Computed values

According to DFT-HSE06, Ca on Al's site next to La on Al's site in alpha-Al2O3 (R-3c) (in its lowest form at each charge) (remark: not checked against measurements) has a transition level above valence band (0/-1) of 1.55 eV, a pressure coefficient of the transition level's height above the valence band (0/-1) of 6 meV/GPa and a pressure coefficient of the transition level's depth below the conduction band (0/-1) of 45 meV/GPa. At the RPBE//r2SCAN+rVV10 level, the ligand transfer O* + TiF4 → O-TiF3* + F*, which hands F to a top Zr atom (originally bonded to 6 O) on adsorbate-free m-ZrO₂(-111) (A = 1.33 nm² per surface cell) (remark: not checked against measurements) shows an adsorption energy before reaction (negative if bound) of -0.86 eV and a reaction energy (from the separated reactants to the product) of -0.92 eV. According to PBEsol ΔSCF on r2SCAN+rVV10 geometries, a surface Ti atom (bonded to 5 O, and to F of the adsorbate; 0.8 Å below the adsorbate-free surface's top heavy atom) beside reacted SiF4 (split into F3Si (on O and Ti) and F (on Ti)) on clean anatase TiO₂(101) surface (adsorbed at an areal density of 0.86/nm²) (remark: its lab check passed, but had no case like this; its calibration, in a metal, may not carry over; other products may be lower; less sure for a transition metal in a compound) has a core-level Ti 2p3/2 binding energy (from the vacuum level of the adsorbate-free surface, calibrated to one measured line) of 462.92 eV. At the RPBE//r2SCAN+rVV10 level, the reaction GeH3* → GeH2* + H* (decomposition of an adsorbed fragment; the group's H moves to a surface Si atom that is two bonds from its site, and its Ge atom bonds to a surface Si atom that is bonded to its site) at two neighbouring rebonded atoms at a step's foot (Si-GeH3 and Si-H) on otherwise clean Si(001)-2×1 with rebonded SB steps (4.73 nm² cell) (remark: not checked against measurements; a bare dimer is flat rather than buckled in some state; its electronic state is in doubt; the steps were kept buckled, though a level form with spins is lower in some methods) shows a reaction energy of -0.47 eV. At the DFT-HSE06 level, wurtzite ZnO with Mn on 25% of the cation sites (stress-free, one quasi-random Zn36Mn12O48 cell) (remark: not checked against measurements; an electronic state is unsure) shows an electromechanical coupling kt² of 8.0 %. At the rev-vdW-DF2 level, the reaction CH3C(CH2)O* → CH3C(CH)O* + H* on Pt(111) shows a C-H distance in the transition state (breaking bond) of 1.52 Å, a magnitude of the transition state's imaginary frequency (rigid slab) of 742 cm-1, a net Bader charge on the adsorbate in the transition state of -0.09 e and a zero-point correction to the forward barrier of -0.13 eV. According to DFT-HSE06, the (S_O + Zn_Ga) complex in beta-Ga₂O₃ (charge 0, spin 1/2, on the Ga site with 4 O at a mean 1.84 Å and the O site with 3 Ga at a mean 1.91 Å, about Cs symmetry, nucleus: O with 2 Ga at 1.81 to 1.87 Å and 1 Zn at 1.87 Å, 3.02 Å from the atom with the most spin, mean of 2 alike) (remark: this charge is never the stable one) has a principal ¹⁷O hyperfine value (smallest in size) of -2.23 MHz, a principal ¹⁷O hyperfine value (middle in size) of -2.36 MHz, a principal ¹⁷O hyperfine value (largest in size) of -21.8 MHz and a core-polarization part of the isotropic ¹⁷O hyperfine coupling of 5.29 MHz. At the DFT-PBEsol level, the (Sn_Zn + Va_Zn) complex in zinc-blende ZnS (#216) (most stable configuration on the diffusion path) (remark: a rival form or path lies close; not checked against measurements) shows a lowest principal value of the elastic dipole (positive if it expands the crystal) (charge 0) of 0.1 eV, a middle principal value of the elastic dipole (positive if it expands the crystal) (charge 0) of 0.6 eV and a highest principal value of the elastic dipole (positive if it expands the crystal) (charge 0) of 0.8 eV. At the DFT-HSE06 level, interstitial H in amorphous InGaZnO4 (168-atom sample no. 5) (remark: a learned potential made the glass; the activation energy is too high, to judge by measurements) shows a long-range migration barrier from the deepest site (charge +1) of 1.20 eV. At the r2SCAN on HSE06 geometries level, the (Be_B + Be_B) complex in c-BN (charge -1, spin 1/2, about C2v symmetry, nucleus: B with 4 N at 1.55 to 1.58 Å, 3.96 Å from the atom with the most spin, mean of 2 alike) (remark: in a test radical the isotropic part was over 25% off the all-electron value) shows an isotropic ¹¹B hyperfine coupling a of -2.65 MHz and an axial ¹¹B hyperfine coupling b (A∥ = a + 2b) of 1.43 MHz. At the DFT-r2SCAN level, a Sn_La center in A-type La₂O₃ (M_tot = 0 μ_B at q = +1, M_tot = 1 μ_B at q = 0, metastable state at q = +1) (remark: one charge is never the lowest (negative U); the host also self-traps holes; such barriers missed their lab check, and real ones can be far lower) shows a classical capture barrier from the configuration-coordinate curves (hole capture at charge 0) of 0.27 eV and a Marcus capture barrier (hole capture at charge 0) of 0.15 eV. According to r2SCAN+rVV10, the band of the O-H stretch of weakly hydrogen-bonded OH bonded to Si (the lower in wavenumber of 2 such; one mode per cell) at the reacting site before the step O-H* + Hf(NEt2)4 → O-Hf(NEt2)3* + HNEt2 on alpha-cristobalite SiO₂ (101) surface carrying 4.9 × 10¹⁴ single silanols/cm² (A_cell = 1.6 nm²) has a mean length of the stretching bonds of 0.968 Å, a Cartesian force constant between the bond's two atoms (along the bond) of 47.1 eV/Å² and a hydrogen-bond length from H to O of 2.30 Å. According to DD-PBE0 on HSE06 geometries, a Hf_Al center in 2H-AlN (charge 0, spin 1/2, about Cs symmetry, nucleus: Hf with 5 N at 2.02 to 2.94 Å, part of the defect and with the most spin) (remark: hardly checked against measurements for such a metal; the orbital term is left out, and may be large; the isotropic part lacks core polarization) has an isotropic ¹⁷⁷Hf hyperfine coupling a of 116 MHz and an axial ¹⁷⁷Hf hyperfine coupling b (A∥ = a + 2b) of 25.4 MHz. At the PBE0-D3(BJ)/SMD//B3LYP-D4 level, Si–N bond hydrolysis of the Si₃N₄ cluster model SiF₃–N(SiH₃)₂ in water, assisted by CH₃COOH (extra explicit waters: 3, etchant: 1 M, mechanism: associative) (remark: this method missed its lab check; ωB97M-V's Si-N barriers are far below those from measured etch rates) shows a Gibbs energy barrier at 25 °C (largest rise from the reactants or any minimum reached first) of 41.6 kJ/mol and a log10 of the Eyring rate per bond in s⁻¹ (25 °C, 1 mol/L of etchant) of 5.5. According to HSE06-D3(BJ)//r2SCAN+rVV10, the reaction Zr* + 4 F* + 4 Sn(acac)2(g) → Zr vacancy + Zr(acac)4(g) + 4 SnF(acac)(g) at a top Zr atom (originally bonded to 6 F) on amorphous ZrF4 (1.39 nm² cell) (remark: r2SCAN+rVV10 missed its lab check on which materials etch; one site of one small amorphous model) has an overall reaction energy per atom removed of 1.99 eV. At the DFT-r2SCAN level, a Ga atom (bonded to 4 O; 3.55 Å from the defect) at an O vacancy (charge +2; the missing O was bonded to 2 Ga and 1 Zn; nearest metals Zn at 2.0 Å, Ga at 2.2 Å, Ga at 2.9 Å, Zn at 3.3 Å and Ga at 3.5 Å) in a-Ga-Zn-O (cation ratio Ga:Zn = 1:1) (remark: not checked against measurements; a learned potential made the glass; without the cell's charged background, about 0.2 eV higher per unit of positive charge; with the core hole its sign may differ) shows an initial-state Ga 1s binding-energy shift (relative to its element's mean in the defect-free film) of 0.53 eV and an initial-state Ga 1s binding-energy shift (relative to the same atom without the defect) of 0.31 eV. At the r2SCAN on HSE06 geometries level, the (W_Hf + Hᵢ) complex in ordered Hf₀.₅Zr₀.₅O₂ (#7) (polar orthorhombic phase, Hf and Zr in alternate (001) planes, charge +1, spin 1, about C1 symmetry, nucleus: Hf with 7 O at 2.04 to 2.24 Å, 3.42 Å from the atom with the most spin) shows a net spin on the atom (in its Voronoi cell) of 0.005 electrons. According to rev-vdW-DF2 with HSE06 band edges, interstitial Au in Zn4SeS3 (P-43m) (an ordered alloy, with the pure elements as reservoirs) (remark: a lower state may be missing; not checked against measurements) has a formation energy with Fermi level in mid gap of 2.52 eV and a most stable charge with Fermi level in mid gap of 1 e. According to binary-encounter-Bethe (BEB) theory on G0W0 levels//ωB97X-D3(BJ), gaseous TaCl2Br3 (name: tribromodichlorotantalum) (remark: not checked against measurements) has a total electron-impact ionization cross section at 100 eV of 22.4 Å², a total electron-impact ionization cross section at 200 eV of 17.0 Å², a total electron-impact ionization cross section at 500 eV of 9.60 Å² and a total electron-impact ionization cross section at 1000 eV of 5.73 Å². At the DFT-PBEsol level, the band of the Ge-S stretch of SH bonded to Ge (2 modes per cell) at the reacting site before the step S-H* + MoO2Cl2 → S-MoO2Cl* + HCl on Ge(100)-(2×1) with 0.5 ML SH and 0.5 ML H (one of each on every dimer, SH all on one side of the row) (A_cell = 1.3 nm²) shows a mean length of the stretching bonds of 2.243 Å. At the DFT-r2SCAN level, a Zn atom (bonded to 4 O; to 5 O without the defect; 3.68 Å from the defect) at an O vacancy (charge 0; the missing O was bonded to 4 Zn; nearest metals Zn at 1.6 Å, Zn at 1.6 Å, Zn at 1.7 Å, Zn at 2.1 Å and Ga at 3.5 Å) in amorphous In-Ga-Zn-O (In:Ga:Zn = 5:1:6) (remark: not checked against measurements; a learned potential made the glass; with the core hole its sign may differ) shows an initial-state Zn 1s binding-energy shift (relative to its element's mean in the defect-free film) of 0.34 eV and an initial-state Zn 1s binding-energy shift (relative to the same atom without the defect) of 0.31 eV. According to DD-PBE0 on HSE06 geometries, W on Hf's site next to Y on Hf's site in monoclinic HfO2 (P21/c) (charge -1, spin 1, about C1 symmetry, nucleus: Hf with 7 O at 2.04 to 2.24 Å, 3.4 Å from the atom with the most spin) has a net spin on the atom (in its Voronoi cell) of 0.006 electrons. At the LAK on r2SCAN geometries level, Pmc2₁ MgZnO₂ with an In-for-Zn substitution level of 3.12% (6.6×10²⁰ cm⁻³) (ordered alloy, neutral dopants in a periodic supercell, undoped r2SCAN lattice parameters, without SOC) (remark: not checked against measurements) shows a shift on doping of the lowest level into which the valence band edge splits of -0.065 eV, a spectral weight of the lowest level into which the valence band edge splits of 34 %, a shift on doping of the second-lowest level into which the valence band edge splits of 0.016 eV and a spectral weight of the second-lowest level into which the valence band edge splits of 60 %. At the DFT-HSE06 level, the (Ag_Zn + Va_O) complex in wurtzite ZnO (#186) (charge 0, spin 1/2, about Cs symmetry, nucleus: O with 4 Zn at 1.94 to 2.01 Å, 4.06 Å from the atom with the most spin, mean of 2 alike) (remark: this charge is never the stable one) shows an isotropic ¹⁷O hyperfine coupling a of -13.6 MHz, an axial ¹⁷O hyperfine coupling b (A∥ = a + 2b) of -4.37 MHz, a quadrupole coupling eQVzz/h of ¹⁷O of -0.81 MHz, a field-gradient asymmetry η of 0.11, a net spin on the atom (in its Voronoi cell) of 0.027 electrons and a net s spin on the atom (in its PAW sphere) of 0.002 electrons. At the HSE06 on r2SCAN geometries level, Zn2SnO4 (P4122) with Ce on 25% of the Sn sites (3.1×10²¹ cm⁻³) (periodic array of neutral dopants, at the undoped r2SCAN lattice, no spin-orbit coupling) (remark: not checked against measurements) shows a shift on doping of the lowest level into which the valence band edge splits of -0.042 eV, a spectral weight of the lowest level into which the valence band edge splits of 44 %, a shift on doping of the second-lowest level into which the valence band edge splits of 0.017 eV, a spectral weight of the second-lowest level into which the valence band edge splits of 11 %, a shift on doping of the third-lowest level into which the valence band edge splits of 0.058 eV and a spectral weight of the third-lowest level into which the valence band edge splits of 38 %. At the DFT-HSE06 level, the (Sn_Ga + Nᵢ) complex in wurtzite GaN (ground-state structure at each charge state q) (remark: the pair may not be bound; not checked against measurements) shows a change in formation energy at a hydrostatic volume change of -1.5% (charge +2, Fermi level at the valence band top) of 377 meV, a change in formation energy at a hydrostatic volume change of +1.5% (charge +2, Fermi level at the valence band top) of -365 meV, a change in formation energy at -2% biaxial strain in the (001) plane (charge +2, Fermi level at the valence band top) of 1012 meV, a change in formation energy at +2% biaxial strain in the (001) plane (charge +2, Fermi level at the valence band top) of -694 meV, a change in formation energy at -1% strain under uniaxial stress along [100] in the most favourable orientation (charge +2, Fermi level at the valence band top) of 193 meV and a change in formation energy at +1% strain under uniaxial stress along [100] in the most favourable orientation (charge +2, Fermi level at the valence band top) of -120 meV. At the LAK on r2SCAN geometries level, a Zn atom (bonded to 4 O; 3.12 Å from the defect) at interstitial H (charge -1; as a hydroxyl; nearest metals In at 2.3 Å, Ga at 2.5 Å, Ga at 2.6 Å, Ga at 2.7 Å and Zn at 3.0 Å) in amorphous In-Ga-Zn-O (In:Ga:Zn = 2:3:1) (remark: such values missed their lab check; a learned potential made the glass; metals trap two of the electrons, and in HSE06 such forms are almost never as stable as charge +1; includes a lasting rearrangement of the glass) shows a quadrupole coupling C_Q of ⁶⁷Zn of -24.5 MHz. At the PBEsol on HSE06 geometries level, an N dangling bond (backed by two Si and one Ga) (charge 0; spin moment 1 μB; 1.3 Å into the amorphous Si3N4 from the interface at the metal face (0001) of Al0.25Ga0.75N; nearest its centre are N at 0.0 Å, Si at 1.7 Å and Si at 1.8 Å) in a stack of slab of Al₀.₂₅Ga₀.₇₅N with Si₃N₄-covered polar faces (remark: atoms' shifts narrowly missed their lab check; one small model of the interface; the carrier is trapped on other atoms nearby) shows an initial-state N 1s binding-energy shift caused by the defect (one atom 2.9 Å from the defect's centre) of -0.26 eV, an initial-state N 1s binding-energy shift caused by the defect (one atom 3.0 Å from the defect's centre, the lower in value of 2 sorts there) of -0.22 eV, an initial-state N 1s binding-energy shift caused by the defect (one atom 3.0 Å from the defect's centre, the higher in value of 2 sorts there) of -0.13 eV, an initial-state N 1s binding-energy shift caused by the defect (one atom 3.1 Å from the defect's centre, the 3rd highest in value of 3 sorts there) of -0.40 eV, an initial-state N 1s binding-energy shift caused by the defect (one atom 3.1 Å from the defect's centre, the 2nd highest in value of 3 sorts there) of -0.23 eV and an initial-state N 1s binding-energy shift caused by the defect (one atom 3.1 Å from the defect's centre, the highest in value of 3 sorts there) of -0.05 eV. According to r2SCAN molecular dynamics, the recoil ejection of TiO3 from the surface of TiN(100) in which 8.4 N per nm² have been replaced by O, from an initially bare slab (23.21 eV recoil along the outward surface normal applied to TiO₃ as a unit, bridging ligands included, 2 Ti-N and 12 O-Ti surface bonds, Ti 0.36 Å beneath the topmost atom, 0.71 nm² supercell, T = 0 K, single MD trajectory) has a gain in potential energy (at 80.59 fs) of 17.47 eV, a gain in potential energy (at 104.56 fs) of 15.92 eV, a gain in potential energy (at 167.63 fs) of 16.64 eV, a gain in potential energy (at 170.15 fs) of 16.64 eV and a gain in potential energy (at 199.08 fs) of 15.88 eV. At the RPBE//rev-vdW-DF2 level, the formation of Rh(CH₂CHCH₂)₂* and CH₂CHCH₂* from Rh(CH₂CHCH₂)₃* on the (111) facet of Rh already carrying 3.2 CH₂CHCH₂* per nm² (lateral cell area: 1.57 nm²) (remark: only an estimate, as no saddle converged) shows an energy of the transition state relative to the gas-phase reactant of 3.42 eV. At the DFT-r2SCAN level, an extra Mn atom in amorphous Al2O3 (Fermi level at mid-gap) (remark: not checked against measurements; a learned potential made the glass) shows a most stable charge state of 2 e. At the harmonic transition-state theory on r2SCAN+rVV10//rev-vdW-DF2 level, the formation of SiCl₂SiCl₃* and Cl* from Si₂Cl₆* on the Co/Si-terminated CoSi(100) slab with CH₂CHCH₂ preadsorbed at a surface density of 2.6 nm⁻² (lateral cell area: 1.17 nm²) (remark: the same calculation in rev-vdW-DF2 missed its lab check on clean surfaces' barriers; it may split as it lands; the slab's lower magnetic state isn't used; may be too fast, as any rise to the separated fragments isn't counted) shows a log10 of the forward rate constant in s⁻¹ (200 °C) of 9.4, a log10 of the forward rate constant in s⁻¹ (300 °C) of 10.0 and a log10 of the forward rate constant in s⁻¹ (400 °C) of 10.4.